Calculated properties

At the r2SCAN level, ZrFeAl4 (space group Cmme, No. 67) shows a ΔHf of -0.41 eV atom⁻¹.
According to r2SCAN, Fe4Co3Ni (space group Im-3m) has a net magnetization of 2.29 μB/atom.
At the r²SCAN+DMFT at 600 K with a fixed double counting level, CoPdBe (space group I4mm, No. 107) (double counting: fixed, bands: r2scan, kelvin: 600) shows a minimum of the magnetic-ion character at the VBM and at the CBM (DMFT, 0 if gapless or if the gap is set by a wide band) of 0.00 %.
According to r2SCAN, TiRu3B2 (space group Pm) has a ΔHf of -0.57 eV atom⁻¹.
At the r²SCAN+U level, Ti2VO6 (space group P2_1/c, No. 14) shows a density of 4.41 g/cc and an energy relative to competing phases of 18 meV/atom.
According to r2SCAN, Cs4WS5 (space group P2_1/m, No. 11) has a density of 3.86 g/cc, an energy relative to competing phases of 34 meV/atom and a cohesive energy of 3.73 eV atom⁻¹.
According to r²SCAN+rVV10, PtSi2P4 (space group P-3, No. 147) has a ΔHf of -0.40 eV atom⁻¹.
According to r²SCAN+rVV10, TlAcTe2 (space group Fm-3m, No. 225) has a density of 8.58 g/cc, an energy relative to competing phases of 86 meV/atom and a cohesive energy of 4.04 eV atom⁻¹.
According to PBEsol, Nb16CrAl7C8 (space group P-6m2, No. 187) has a mean atomic volume of 14.3 A^3/atom.
According to r²SCAN+rVV10, La2NiSnS6 (space group C2/m, No. 12) has a net magnetization of 0.00 μB/atom.
At the r²SCAN+rVV10 level, LaSc2NbS6 (space group Cmcm, No. 63) (no spin) shows a density of 3.73 g/cc and a cohesive energy of 5.82 eV atom⁻¹.
At the r2SCAN level, LiBC (space group F-43m, No. 216) shows a modulus of elasticity in shear of 138 GPa and an elastic modulus of 341 GPa.